Simulation summary

Compound & Space group & Functional & Density of states within about 0.2 eV of the Fermi level [states/eV per atom] \\
\hline
tetragonal Hf$_2$CN & P4/nmm, tetragonal & DFT (PBEsol) & 0.198 \\